DFT results

Within DFT-r2SCAN, BaSr<sub>3</sub>Zn [Pm-3m] is found to have a shear modulus μ of 10.0 GPa, an E-modulus of 24.4 GPa, a Poisson ratio (ν) of 0.22, a density of 3.00 g/cm³, a bulk modulus −V(∂P/∂V) of 14.7 GPa and a universal elastic anisotropy index of 0.28.

Sc<sub>2</sub>NbGa<sub>3</sub> [Cmmm] was studied in DFT-r2SCAN, where its shear modulus μ equals 51.6 GPa, its E-modulus equals 132 GPa, its Poisson ratio (ν) equals 0.28, its density equals 6.17 g/cm³, its bulk modulus −V(∂P/∂V) equals 102 GPa and its universal elastic anisotropy index equals 1.4.